Within GGA-PBEsol, a 4-atom Nb cluster on Al(111) (lowest form found, unreacted with the surface) (remark: the same calculation in r2SCAN+rVV10 missed its lab check; rests on an intact structure that is metastable against reacting with the surface; the program warned about an electronic state) is found to have an E<sub>bind</sub> per atom, free-atom reference (positive = stable) of 6.10 eV.
a bilayer of HfSSe (S-Hf-Se from the bottom) sliding from AbC AcB to AbC BaC stacking (sites lettered from the bottom, anions in capitals) was studied in r2SCAN+rVV10, where its a (fixed at the monolayer value) equals 3.687 Å.
An In atom (with a share of the trapped electrons; neighbours O at 2.06, 2.21, 2.22, 2.24 and 2.29 Å; nearest metal In at 3.03 Å; 2.75 Å from the defect) at interstitial H (charge -1; as a hydroxyl; nearest metals Zn at 2.5 Å, In at 2.6 Å, In at 2.8 Å, In at 2.9 Å and In at 3.3 Å) in amorphous In-Ga-Zn oxide (In:Ga:Zn = 10:1:1) was studied in LAK on r2SCAN geometries (remark: such values missed their lab check, which had only other elements; a learned potential made the glass; it may ionize in a larger cell; metals trap two of the electrons, and in HSE06 such forms are almost never as stable as charge +1), where its ¹¹⁵In NMR quadrupolar coupling parameter C_Q equals 185 MHz and its EFG asymmetry parameter η equals 0.76.
Within r2SCAN-D4//ωB97X-D3(BJ), the gas-phase dissociation SbH(iPr)2 → Sb(iPr)2 + H (remark: not checked against measurements) is found to have a BDE(0 K) of 2.76 eV.